crystal  space group  functional  remark  result
Y4Sb2S3  P-6m2  optB88-vdW  doubtful: differences from other cells or methods may come from unequal k-meshes, smearings or other settings  Hill-averaged shear modulus G_H 31.62 GPa; modulus of elasticity (Hill average) 81.37 GPa; C11 101.0 GPa; C12 52.11 GPa; C13 37.39 GPa; C33 116.5 GPa
ZnMg2Cd3S4Se2  P3m1  SevenNet-0 (machine-learned potential)  -  Hill-averaged shear modulus G_H 15.26 GPa; modulus of elasticity (Hill average) 41.61 GPa; C11 73.28 GPa; C12 42.00 GPa; C13 34.78 GPa; C33 86.49 GPa
Mo4Ti3  C2/m  EAM (force field)  -  Hill-averaged shear modulus G_H 79.40 GPa; modulus of elasticity (Hill average) 206.2 GPa
ordered ZnSn0.5Si0.5O3  R3  rigid-ion Morse (force field)  -  Hill-averaged shear modulus G_H 95.94 GPa; modulus of elasticity (Hill average) 250.9 GPa; maximum phonon frequency at Γ (simulation cell) 860.1 cm-1; ΔH_mix relative to ZnSnO3 (R3c) and ZnSiO3 (R3c) 24.71 meV per atom; isotropic Poisson ratio (VRH) 0.308; v_L (polycrystal) 7.414 km/s
NiFe4  Fmmm  EAM (force field)  -  Hill-averaged shear modulus G_H 54.33 GPa; modulus of elasticity (Hill average) 148.1 GPa; isotropic Poisson ratio (VRH) 0.363; v_L (polycrystal) 5.563 km/s; polycrystalline shear wave velocity 2.578 km/s; θ_D from elastic constants 383.4 K
Mg3ZnSi4N8  P1  PET-OMat-S (machine-learned potential)  -  Hill-averaged shear modulus G_H 108.7 GPa; modulus of elasticity (Hill average) 269.2 GPa; maximum phonon frequency at Γ (simulation cell) 928.9 cm-1; ΔH_mix relative to MgSiN2 (Pna21) and ZnSiN2 (Pna21) -2.190 meV per atom; isotropic Poisson ratio (VRH) 0.238; v_L (polycrystal) 9.517 km/s
ordered AgCoAl0.5Ga0.5O3  Pmm2  CHGNet 0.3.0 (machine-learned potential)  not the ground state; doubtful: it relaxed to a cell whose proportions differ from the given one's by over 8%  Hill-averaged shear modulus G_H 13.65 GPa; modulus of elasticity (Hill average) 38.39 GPa; maximum phonon frequency at Γ (simulation cell) 653.8 cm-1; isotropic Poisson ratio (VRH) 0.407; v_L (polycrystal) 3.795 km/s; polycrystalline shear wave velocity 1.505 km/s
ordered Hg0.25Mg0.375Zn0.375S0.5Se0.5  P1  PET-OMat-S+D3(BJ) (machine-learned potential)  -  Hill-averaged shear modulus G_H 19.28 GPa; modulus of elasticity (Hill average) 52.08 GPa; maximum phonon frequency at Γ (simulation cell) 363.7 cm-1; ΔH_mix relative to HgZn3S2Se2 (Cm) and HgMg3S2Se2 (Cm) 6.095 meV per atom; isotropic Poisson ratio (VRH) 0.350; v_L (polycrystal) 4.139 km/s